We ran ωB97M-V//ωB97X-D3(BJ) on the gas-phase ion-pair formation e⁻ + TiCl3(NMe2) → TiCl3⁻ + NMe2⁺ (rearranged) + e⁻ (remark: not checked against measurements; unsure, as CCSD(T) disagrees) and found that its thermochemical threshold energy at 0 K is 6.47 eV.
We ran PBE0-D3(BJ)//ωB97X-D3(BJ) on the gas-phase dissociative ionization e⁻ + CrO2(OH)(OtBu) → CrO(OH)(OtBu)⁺ + O + 2 e⁻ (remark: not checked against measurements; the double hybrid and the other functionals disagree) and found that its thermochemical threshold energy at 0 K is 12.60 eV.